CeP<sub>2</sub>S<sub>7</sub>Tl<sub>2</sub>(001) (P2<sub>1</sub>/c), TlS-terminated, with P beneath by r²SCAN+rVV10 -> E<sub>surf</sub> 0.56 J/m²
hexagonal TeZn (P6<sub>3</sub>mc), Te<sub>Zn</sub> by r²SCAN+rVV10 with HSE06 band edges -> ε(-2/-1) − E<sub>v</sub> 1.51 eV, E<sub>c</sub> − ε(-2/-1) 0.84 eV
bixbyite O<sub>3</sub>Y<sub>2</sub>, interstitial As (As<sub>i</sub>) diffusion, q = +3 by r²SCAN -> 3D migration energy barrier E<sub>m</sub> 2.00 eV
InP, Zn<sub>In</sub>–V<sub>In</sub> pair by HSE (remark: Zn_In–v_In(0) can rearrange into a lower defect; the host may rearrange around Zn_In–v_In(0); Zn_In–v_In can rearrange into a lower defect) -> net magnetic moment of the defect with charge 0 0 μ_B
Cu<sub>2</sub>In<sub>2</sub>S<sub>5</sub>Zn (Cm), Cr<sub>Zn</sub> by r²SCAN with HSE06 band edges -> number of unpaired electrons in the +1 charge state 3, number of unpaired electrons in the 0 charge state 4
HfOs (Pm-3m) by r²SCAN -> minimum hafnium–osmium bond distance d<sub>min</sub> 2.81 Å
m-HfO<sub>2</sub>, W<sub>Hf</sub>–V<sub>Hf</sub> pair by HSE (remark: W_Hf–v_Hf can rearrange into a lower defect; v_Hf(-4) may not be converged) -> association energy for Fermi level in the middle of the gap (positive = bound) 2.46 eV
MgW0.1Mo0.9O4 (P2/c), random alloy by HSE -> band gap from the valence band maximum to the conduction band edge near k = (0, 0.34, 0) 4.08 eV, band gap from the valence band maximum to the conduction band edge near k = (0.5, 0.44, 0) 4.25 eV, band gap from the valence band maximum to the conduction band edge near k = (0.26, 0.36, −0.25) 4.25 eV, band gap from the valence band maximum to the conduction band edge near k = (0.4, 0.29, 0.11) 4.27 eV, energy gap to the conduction band edge at the Γ point 4.30 eV
hexagonal La<sub>2</sub>O<sub>3</sub>, vacancy-assisted diffusion of substitutional Ti on La sites, q = -2 by r²SCAN -> migration energy in the (0 0 1) plane 2.04 eV, E<sub>m</sub> (3D, upper bound) 3.07 eV
P<sub>4</sub>Zn (P4<sub>1</sub>2<sub>1</sub>2), Se<sub>P</sub>, Wyckoff position 8b at (0.01, 0.9, 0.13) by r²SCAN with HSE06 band edges (remark: further charges may be stable) -> ZPL for capture of a valence-band hole (initial charge state -1) 1.05 eV, relaxation energy E<sub>rel</sub> (hole capture, initial charge -1) 0.40 eV, ⟨ħω⟩ (h⁺ capture, initial q = -1) 23 meV, lower-bound Huang-Rhys factor for capture of a hole by the defect with charge -1 16.9, classical barrier for nonradiative hole capture in charge state -1 0.27 eV, peak emission energy E<sub>em</sub> for hole capture at charge -1 (if radiative) 0.65 eV
C<sub>14</sub>H<sub>14</sub>CoN<sub>2</sub>O<sub>8</sub> (P-1) by r²SCAN+rVV10 -> formation energy from the elements -0.39 eV per atom
MgHgS2 (P3m1), Hg on Mg's site by r²SCAN with HSE06 band edges -> ε(0/+4) − E<sub>v</sub> 0.03 eV, E<sub>c</sub> − ε(0/+4) 1.70 eV
Cd<sub>4</sub>MgSe<sub>5</sub> (I-4), Cd<sub>i</sub> by r²SCAN+rVV10 with HSE06 band edges (remark: further charges may be stable) -> number of unpaired electrons in the +2 charge state 0.00, number of unpaired electrons in the +1 charge state 1, number of unpaired electrons in the 0 charge state 0.00
Al<sub>3</sub>CaLaO<sub>7</sub>(001) (P2<sub>1</sub>), O-terminated, with LaAlO beneath by r²SCAN -> E<sub>surf</sub> 1.46 J/m²
2H-WSe2 (P63/mmc), Se vacancy by r²SCAN -> ε(-1/0) − E<sub>v</sub> 0.97 eV
O<sub>4</sub>Y<sub>2</sub> (C2/m), V<sub>Y</sub> by r²SCAN with HSE06 band edges (remark: further charges may be stable) -> spectral width of the emission at room temperature (e⁻ capture, initial q = -2) 0.83 eV
Bi<sub>2</sub>Sc<sub>3</sub>Te(131) (C2/m), Bi2Sc3Te-terminated, with Bi2Sc3Te beneath by r²SCAN+rVV10 -> E<sub>surf</sub> 0.59 J/m²
wurtzite-derived MoN<sub>4</sub>Zn<sub>3</sub>, V<sub>Zn</sub> (q = 0), under Zn-rich growth conditions, 2a site at x = 0, y = 0.17, z = 0 by r²SCAN -> defect formation energy 4.79 eV
P<sub>5</sub>Tm(010) (P2<sub>1</sub>/m), TmP-terminated, with P beneath, from the bulk band edges by HSE (remark: 4f levels left out) -> valence band maximum below the vacuum level 4.77 eV
HgIn(10-11) (R-3m), In-terminated, with Hg beneath and, on the other side, Hg-terminated, with In beneath by r²SCAN -> averaged surface energy E<sub>surf</sub> 0.45 J/m², mean surface stress (f<sub>xx</sub> + f<sub>yy</sub>)/2 (tension positive) 0.2 N/m
Bi<sub>2</sub>CuKS<sub>4</sub> (Cmc2<sub>1</sub>), V<sub>Bi</sub>, 4a site (0, 0.35, 0.21), most favorable growth conditions for the defect by r²SCAN with HSE06 band edges (remark: further charges may be stable) -> defect formation energy at mid-gap 1.45 eV
CN<sub>6</sub>Si<sub>4</sub>Y<sub>2</sub>(011) (P2<sub>1</sub>/c), terminated by Y (out of YN), with N (out of YN) and SiC beneath, from the bulk band edges by HSE -> CBM depth below vacuum 0.50 eV
beta-N<sub>4</sub>Si<sub>3</sub>, P<sub>Si</sub>–H<sub>i</sub> pair by r²SCAN (remark: some electrons of P_Si–H_i(-4) may be the host's own; P_Si–H_i(-4) may not be converged; some electrons of P_Si(-3) may be the host's own) -> association energy for P<sub>Si</sub> (q = -3) + H<sub>i</sub> (q = -1) ⇌ (P<sub>Si</sub>–H<sub>i</sub>) (q = -4) (positive = bound) 0.12 eV
YCoAl2 (Cmcm), (100) surface, ending in YCoAl2 over YCoAl2 by r²SCAN -> E<sub>surf</sub> 1.81 J/m²